Crystal; Symmetry; Functional; Result
BiF6NiRb; P3; PBEsol+DMFT; "largest lasting moment of a d shell in the paramagnet 1.932 μB; largest instantaneous moment of a d shell 1.949 μB"
Cu3GaTi2; R-3m; PET-OMat-S (machine-learned potential); formation energy -0.19 eV per atom